Simulation summary

r²SCAN+rVV10 predicts that Li11Ga4C24 (P-3m1, #164) has an area-weighted mean surface energy from the Wulff construction of 0.61 J/m², a dominant facet family's share of the equilibrium crystal shape (ECS) area of 79 %, an equilibrium morphology flatness of 6.84, an elongation of the crystal's equilibrium form of 1, a sphericity (Wulff construction) of 0.53 and a formation energy of a 5 nm nanoparticle of 0.009 eV per atom.